C2H4N2Se2 (P21/c) (at 2 GPa) was studied in HSE06+D3, where its unit cell dimension a equals 3.869 angstrom, its b-axis lattice constant equals 7.766 angstrom, its lattice constant c equals 8.282 angstrom, its theoretical density equals 2.941 g/cc, its average nearest-neighbor distance ⟨dNN⟩ equals 1.206 angstrom and its minimum distance from H to its nearest neighbors equals 1.031 angstrom.
Within r²SCAN, InGa4P2N2Sb (Cm) is found to have a unit cell dimension a of 12.48 angstrom, a b-axis lattice constant of 3.725 angstrom, a lattice constant c of 9.244 angstrom, a theoretical density of 5.404 g/cc, an average nearest-neighbor distance ⟨dNN⟩ of 2.135 angstrom and an angle β between the conventional lattice vectors a and c of 120.0 deg.